- Ir(211) with adsorbed SiO: rev-vdW-DF2 (remark: this method missed its lab check on binding energies) adsorption Gibbs free energy ΔG_ads(T, p) at T = 200 °C and p = 10 Pa, harmonic approximation -2.71 eV, adsorption Gibbs free energy ΔG_ads(T, p) at T = 300 °C and p = 10 Pa, harmonic approximation -2.46 eV, adsorption Gibbs free energy ΔG_ads(T, p) at T = 400 °C and p = 10 Pa, harmonic approximation -2.21 eV
- Al(N(CH3)2)(CH3)2 adsorbed on Mo(111): optB88-vdW//rev-vdW-DF2 (remark: the same calculation in rev-vdW-DF2 missed its lab check on binding energies) adsorption Gibbs free energy ΔG_ads(T, p) at T = 200 °C and p = 10 Pa, harmonic approximation -1.94 eV, adsorption Gibbs free energy ΔG_ads(T, p) at T = 300 °C and p = 10 Pa, harmonic approximation -1.63 eV, adsorption Gibbs free energy ΔG_ads(T, p) at T = 400 °C and p = 10 Pa, harmonic approximation -1.32 eV
- cyclo[CH2CH2CH2CH2CH2] adsorbate on the Si-terminated (112) facet of tetragonal MoSi2: optB88-vdW//rev-vdW-DF2 (remark: the same calculation in rev-vdW-DF2 missed its lab check on binding energies) adsorption Gibbs free energy ΔG_ads(T, p) at T = 200 °C and p = 10 Pa, harmonic approximation 0.63 eV, adsorption Gibbs free energy ΔG_ads(T, p) at T = 300 °C and p = 10 Pa, harmonic approximation 0.85 eV, adsorption Gibbs free energy ΔG_ads(T, p) at T = 400 °C and p = 10 Pa, harmonic approximation 1.08 eV
- CH3Br adsorbed on N/Ti-terminated TiN(100): r2SCAN+rVV10//rev-vdW-DF2 (remark: the same calculation in rev-vdW-DF2 missed its lab check on binding energies) adsorption Gibbs free energy ΔG_ads(T, p) at T = 200 °C and p = 10 Pa, harmonic approximation 0.52 eV, adsorption Gibbs free energy ΔG_ads(T, p) at T = 300 °C and p = 10 Pa, harmonic approximation 0.73 eV, adsorption Gibbs free energy ΔG_ads(T, p) at T = 400 °C and p = 10 Pa, harmonic approximation 0.94 eV
- ZnCl2 adsorbed on Ru(0001): rev-vdW-DF2 (remark: this method missed its lab check on binding energies; some starts fell apart, so it may be short-lived) adsorption Gibbs free energy ΔG_ads(T, p) at T = 200 °C and p = 10 Pa, harmonic approximation -0.83 eV, adsorption Gibbs free energy ΔG_ads(T, p) at T = 300 °C and p = 10 Pa, harmonic approximation -0.60 eV, adsorption Gibbs free energy ΔG_ads(T, p) at T = 400 °C and p = 10 Pa, harmonic approximation -0.38 eV
- Al(hfac)(CH3)2 adsorbed on Rh(111), hfac: hexafluoroacetylacetonate: rev-vdW-DF2 (remark: this method missed its lab check on binding energies; a bond is so stretched that an adsorbate may be little more than its pieces; some starts fell apart, so it may be short-lived) adsorption Gibbs free energy ΔG_ads(T, p) at T = 200 °C and p = 10 Pa, harmonic approximation -1.03 eV, adsorption Gibbs free energy ΔG_ads(T, p) at T = 300 °C and p = 10 Pa, harmonic approximation -0.68 eV, adsorption Gibbs free energy ΔG_ads(T, p) at T = 400 °C and p = 10 Pa, harmonic approximation -0.35 eV
- NO(ads) on PtSi(011) (b < a < c setting) with outermost Si layer: rev-vdW-DF2 (remark: this method missed its lab check on binding energies) adsorption Gibbs free energy ΔG_ads(T, p) at T = 200 °C and p = 10 Pa, harmonic approximation -0.18 eV, adsorption Gibbs free energy ΔG_ads(T, p) at T = 300 °C and p = 10 Pa, harmonic approximation 0.08 eV, adsorption Gibbs free energy ΔG_ads(T, p) at T = 400 °C and p = 10 Pa, harmonic approximation 0.33 eV
- CH3 adsorbed on the Al/Ir termination of IrAl(110): r2SCAN+rVV10//rev-vdW-DF2 (remark: the same calculation in rev-vdW-DF2 missed its lab check on binding energies) adsorption Gibbs free energy ΔG_ads(T, p) at T = 200 °C and p = 10 Pa, harmonic approximation -0.75 eV, adsorption Gibbs free energy ΔG_ads(T, p) at T = 300 °C and p = 10 Pa, harmonic approximation -0.52 eV, adsorption Gibbs free energy ΔG_ads(T, p) at T = 400 °C and p = 10 Pa, harmonic approximation -0.30 eV
- SiF3I adsorbate on CoSi2(111), Si-terminated: optB88-vdW//rev-vdW-DF2 (remark: the same calculation in rev-vdW-DF2 missed its lab check on binding energies) adsorption Gibbs free energy ΔG_ads(T, p) at T = 200 °C and p = 10 Pa, harmonic approximation 0.80 eV, adsorption Gibbs free energy ΔG_ads(T, p) at T = 300 °C and p = 10 Pa, harmonic approximation 1.04 eV, adsorption Gibbs free energy ΔG_ads(T, p) at T = 400 °C and p = 10 Pa, harmonic approximation 1.28 eV
- RuCp2 adsorbed on Ru/Si-terminated CsCl-type RuSi(110): optB88-vdW//rev-vdW-DF2 (remark: the same calculation in rev-vdW-DF2 missed its lab check on binding energies) adsorption Gibbs free energy ΔG_ads(T, p) at T = 200 °C and p = 10 Pa, harmonic approximation 0.56 eV, adsorption Gibbs free energy ΔG_ads(T, p) at T = 300 °C and p = 10 Pa, harmonic approximation 0.80 eV, adsorption Gibbs free energy ΔG_ads(T, p) at T = 400 °C and p = 10 Pa, harmonic approximation 1.04 eV
- SiClI3 adsorbate on NbSi2(10-12), Si-terminated: r2SCAN+rVV10//rev-vdW-DF2 (remark: the same calculation in rev-vdW-DF2 missed its lab check on binding energies) adsorption Gibbs free energy ΔG_ads(T, p) at T = 200 °C and p = 10 Pa, harmonic approximation 0.54 eV, adsorption Gibbs free energy ΔG_ads(T, p) at T = 300 °C and p = 10 Pa, harmonic approximation 0.81 eV, adsorption Gibbs free energy ΔG_ads(T, p) at T = 400 °C and p = 10 Pa, harmonic approximation 1.08 eV
- Hacac adsorbed on Si-terminated IrSi(011) (axes b < a < c), Hacac: acetylacetone (enol): rev-vdW-DF2 (remark: this method missed its lab check on binding energies) adsorption Gibbs free energy ΔG_ads(T, p) at T = 200 °C and p = 10 Pa, harmonic approximation -0.23 eV, adsorption Gibbs free energy ΔG_ads(T, p) at T = 300 °C and p = 10 Pa, harmonic approximation 0.07 eV, adsorption Gibbs free energy ΔG_ads(T, p) at T = 400 °C and p = 10 Pa, harmonic approximation 0.37 eV